DFT results

otherwise clean Ge(001)-2×1 under −1.5% in-plane strain, reaction SiH2Cl* → SiHCl* + H* (decomposition of an adsorbed fragment; the group's H moves to a surface Ge atom that is three or more bonds from its site, and its Si atom bonds to a surface Ge atom that is two bonds from its site) at the two atoms of one dimer (Ge-SiH2Cl and Ge-Cl), cell cross-section 2.48 nm² parallel to the surface by r²SCAN+rVV10 (remark: a state with two lone dangling bonds may have a lower, spin-polarized form; other bonds change too; the reference surface relaxed to a lower form; the surface rearranged as it relaxed) -> zero-point correction to the reaction energy -0.01 eV
interstitial O in amorphous Ga-Zn oxide (Ga:Zn = 1:1), charge -2, as an oxide ion, with O bonded to Ga at 1.91 Å, Zn at 1.99 Å, Zn at 2.00 Å, Zn at 2.12 Å by r2SCAN (remark: a learned potential made the glass) -> highest harmonic wavenumber of the defect's atoms, with the host held 532 cm-1, Bader charge of that O -1.29 e